Simulation summary

amorphous In-Ga-Zn oxide (In:Ga:Zn = 1:4:1), Ga atom (bonded to 4 O; 2.76 Å from the defect) at an O vacancy (charge +2; the missing O was bonded to 2 Ga and 1 Zn; nearest metals Ga at 2.1 Å, Ga at 2.4 Å, Ga at 2.8 Å, Ga at 3.0 Å and Zn at 3.2 Å) | r2SCAN meta-GGA (remark: not checked against measurements; a learned potential made the glass; without the cell's charged background, about 0.2 eV higher per unit of positive charge; with the core hole its sign may differ) | initial-state Ga 1s binding-energy shift (relative to its element's mean in the defect-free film): 0.28 eV | initial-state Ga 1s binding-energy shift (relative to the same atom without the defect): 0.23 eV
amorphous In-Ga oxide (In:Ga = 1:5), Ga atom (bonded to 5 O; 2.87 Å from the defect) at interstitial H (charge -1; as a hydroxyl; nearest metals Ga at 2.4 Å, In at 2.6 Å, Ga at 2.7 Å, Ga at 2.9 Å and Ga at 2.9 Å) | r2SCAN meta-GGA (remark: not checked against measurements; a learned potential made the glass; metals trap two of the electrons, and in HSE06 such forms are almost never as stable as charge +1; without the cell's charged background, about 0.2 eV higher per unit of positive charge; with the core hole its sign may differ) | initial-state Ga 1s binding-energy shift (relative to its element's mean in the defect-free film): -0.44 eV | initial-state Ga 1s binding-energy shift (relative to the same atom without the defect): 0.02 eV
amorphous InGaZnO$_{4}$ with a low mass density of 4.75 g cm⁻³, Ga atom (bonded to 4 O; 1.68 Å from the defect) at an O vacancy (charge +2; the missing O was bonded to 2 Ga and 2 Zn; nearest metals Ga at 1.7 Å, Zn at 2.1 Å, Ga at 2.5 Å, Zn at 2.7 Å and Ga at 3.1 Å) | r2SCAN meta-GGA (remark: not checked against measurements; a learned potential made the glass; includes a lasting rearrangement of the glass; without the cell's charged background, about 0.2 eV higher per unit of positive charge; with the core hole its sign may differ) | initial-state Ga 1s binding-energy shift (relative to its element's mean in the defect-free film): 0.56 eV | initial-state Ga 1s binding-energy shift (relative to the same atom without the defect): 0.40 eV
Ga-Zn-O in the amorphous phase (Ga:Zn at. ratio 2:1), Ga atom (with a share of the trapped electrons; neighbours O at 1.86, 1.88 and 2.03 Å; nearest metal Ga at 2.72 Å; 1.51 Å from the defect) at an O vacancy (charge 0; the missing O was bonded to 2 Ga and 1 Zn; nearest metals Ga at 1.5 Å, Ga at 1.7 Å, Zn at 2.6 Å, Zn at 3.2 Å and Ga at 3.6 Å) | r2SCAN meta-GGA (remark: not checked against measurements; a learned potential made the glass; with the core hole its sign may differ) | initial-state Ga 1s binding-energy shift (relative to its element's mean in the defect-free film): 0.40 eV | initial-state Ga 1s binding-energy shift (relative to the same atom without the defect): 0.31 eV